DFT results

hydrogen-terminated germanium (111) with one Ge-H bond per top-layer atom, etch step (*Ge)SiBr3 + HF(g) → *GeH + SiBr3F(g) (HF breaking the last Si-Ge back bond), simulation box with 1.25 nm² in-plane area by r²SCAN+rVV10 -> difference in outward supercell dipole between the transition state and the starting surface (TS minus surface) -0.20 e Å, charge q on the reacting Ge at the TS geometry by Hirshfeld partitioning 0.01 e, charge q on the reacting Si at the TS geometry by Hirshfeld partitioning 0.27 e, charge q on the reacting F at the TS geometry by Hirshfeld partitioning -0.13 e, charge q on the reacting H at the TS geometry by Hirshfeld partitioning 0.03 e, Δμ⊥ per cell (outward positive, post-step minus pre-step surface, any gas product gone) 0.18 e Å